{"compound": "La4Ir9Si2", "space_group": "P-3m1", "method": "r2SCAN+rVV10", "E_f [eV atom⁻¹]": -0.85}
{"compound": "ZnBe2SeS2", "space_group": "Cmc2_1", "method": "HSE06", "E_f [eV atom⁻¹]": -1.03}
{"compound": "Na19Ag4CuGe8Se28", "space_group": "P1", "method": "HSEsol", "E_f [eV atom⁻¹]": -0.81}
{"compound": "SrIrSb", "space_group": "P2_13", "method": "r²SCAN", "E_f [eV atom⁻¹]": -0.70}
{"compound": "LaPt2B", "space_group": "P6_222", "method": "r²SCAN", "E_f [eV atom⁻¹]": -1.00}
{"compound": "Ta2FeAl3", "space_group": "P6_3/mmc", "method": "r²SCAN", "E_f [eV atom⁻¹]": -0.37}
{"compound": "Ti8VB18", "space_group": "P6/mmm", "method": "PBEsol", "E_f [eV atom⁻¹]": -1.09}
{"compound": "BaTiO3", "space_group": "C222_1", "experiment": "BaTiO3 (P4mm): formation enthalpy = -1659.8 kJ/mol (298 K)", "method": "r²SCAN", "E_f [eV atom⁻¹]": -3.39}
{"compound": "Y2Sc3O7", "space_group": "C2/m", "method": "r²SCAN", "E_f [eV atom⁻¹]": -3.74}
{"compound": "ScAsO3", "space_group": "Pnma", "method": "r²SCAN", "E_f [eV atom⁻¹]": -2.48}
{"compound": "Sn5Se8", "space_group": "R-3m", "method": "r2SCAN+rVV10", "E_f [eV atom⁻¹]": -0.41}
{"compound": "Ba6ZnSnON", "space_group": "P2", "method": "r²SCAN", "E_f [eV atom⁻¹]": -0.98}